Simulation summary

trigonal dysprosium oxysulfide (Dy2O2S) [P-3m1] by r2SCAN+rVV10 (remark: 4f moments left out) -> net magnetic moment μ 0.0 Bohr magnetons per atom